Compound & Space group & Case & Method & Remark & Result \\
\hline
monoclinic InS₂Se₂Ta & No. 6 & +0.5% equibiaxial strain in (100) & PET-MAD-S 1.6+D3(BJ) (machine-learned potential) & - & lowest ω_opt(Γ) (< 0 if imaginary) -58.65 1/cm \\
WS2 & - & sheet & HSE & doubtful: the step to a band edge, which was taken from another method's bands, may not hold here & ionization potential 6.13 eV \\
hexagonal CoLa₂Ni₇Zn₂ & No. 187 & +3% equibiaxial strain in (0001) & GGA-PBEsol & - & density of states within about 0.4 eV of the Fermi energy 0.918 states/eV per atom; spin polarization near the Fermi level -31.85 %; largest single-site spin moment (m_max) 1.202 Bohr magnetons; E(ε) − E(0) 16.93 meV per atom; average in-plane stress (tensile positive) 6.024 GPa \\
orthorhombic Mo₂NiPt & No. 47 & - & PET-OMat-S (machine-learned potential) & - & arithmetic mean of the Voigt and Reuss shear moduli 101.6 GPa; VRH Young's modulus 266.8 GPa; Poisson's ratio (Voigt–Reuss–Hill average) 0.313; vL (polycrystal) 5.384 km/s; transverse acoustic velocity vT in polycrystalline form 2.808 km/s; Debye temperature (elastic) 384.8 K \\
NbWSe3Te & P3m1 & +1.5% biaxial strain in the (0001) plane & PBE+D3(BJ) & - & density of states within about 0.2 eV of the Fermi energy 0.595 states/eV per atom; E(ε) − E(0) 4.800 meV per atom; average in-plane stress (tensile positive) 2.645 GPa \\
Na2TaNbO6 & P4/m & - & GGA-PBE & doubtful & hole eff. mass (directional harmonic avg.) 1.768 m_0 \\
YGa3 & Pm-3m & - & r²SCAN & - & Poisson's ratio (Voigt–Reuss–Hill average) 0.256; vL (polycrystal) 4.524 km/s; transverse acoustic velocity vT in polycrystalline form 2.591 km/s; Debye temperature (elastic) 320.8 K \\
tetragonal Fe₄Pd & No. 139 & - & EAM (force field) & - & lowest ω_opt(Γ) (< 0 if imaginary) 136.2 1/cm \\